Q: What does DFT (r2SCAN) give for RbBaCoH6 (space group F-43m)?
A: The me* (DOS) is 3.0 m_0, the effective DOS Nc (T = 300 K) is 1.3e+20 cm^-3, the energy of the next conduction band above the lowest one is 1.72 eV, the hole effective mass is 39 m_0, the m*_DOS,h is 42 m_0 and the VB effective density of states at 300 K is 6.9e+21 cm^-3.

Q: What does DFT (r2SCAN) give for Zr₁₂Zn₃Al (space group P4/mmm)?
A: The Zr-4d N(EF) per eV per Zr atom is 0.95, the Zn-3d N(EF) per eV per Zn atom is 0.016 and the Al-3p N(EF) per eV per Al atom is 0.14.

Q: What does DFT (r2SCAN) give for half-Heusler ZrNiGe?
A: The ⟨V_Bader⟩(Zr) is 14.0 Å3, the ⟨V_Bader⟩(Ni) is 15.4 Å3 and the ⟨V_Bader⟩(Ge) is 20.8 Å3.

Task: estimate the DFT (r2SCAN) result for PaCuGeO (space group P4/nmm).
Answer: number of electrons in occupied 4s states per Ge atom 1.3, Ge 4s-band center vs. EF (occupied states) -9.02 eV, number of electrons in occupied 4p states per Ge atom 3.1, Ge 4p-band center vs. EF (occupied states) -2.90 eV, number of electrons in occupied 2p states per O atom 4.6 and O 2p-band center vs. EF (occupied states) -6.29 eV

Task: estimate the hybrid DFT (HSE06) result for RbICl₆ (space group C2/c).
Answer: computed bandgap energy 2.87 eV

Q: What does r²SCAN+U give for MgCoMnF₆ (space group P-31c)?
A: The me* (DOS) is 25 m_0, the effective DOS Nc (T = 300 K) is 3e+21 cm^-3, the gap to the next-higher conduction band in the same spin channel is 0.00 eV, the separation between the spin-up and spin-down conduction band minima is 0.82 eV, the hole effective mass is 6.3 m_0 and the m*_DOS,h is 9.6 m_0.

Task: estimate the DFT (r2SCAN) result for MnPd₆Te (space group P4/mmm).
Answer: Mn-site μ_spin magnitude (incl. SOC) 4.24 Bohr magnetons

Q: What does r²SCAN+rVV10 give for antifluorite K₂ReCl₆ (space group Fm-3m)?
A: The CBM effective mass is 1.70 m_0.

Task: estimate the GW (G0W0 from r²SCAN) result for PbZrO3 (space group R-3c).
Answer: computed smallest valence-to-conduction band separation at the same k-point 4.10 eV, Z_VBM 0.76, quasiparticle weight at the conduction band minimum 0.82, computed band gap with SOC 3.72 eV and computed smallest direct gap including spin–orbit coupling (SOC) 3.72 eV

Q: What does r²SCAN+rVV10 give for Sr₃SbI₃ (space group Pm-3m)?
A: The energy above the convex hull is 9 meV per atom, the cohesive energy is 3.61 eV atom⁻¹, the ρ_calc is 4.35 g/cm3 and the E_form (SOC) is -1.738 eV atom⁻¹.

Task: estimate the DFT (r2SCAN) result for RaPb₃F₈ (space group I4/mmm).
Answer: formation energy per atom -2.92 eV atom⁻¹

Task: estimate the DFT (r2SCAN) result for Na₃SmDy₂S₆ (space group C2/m).
Answer: CBM effective mass 0.55 m_0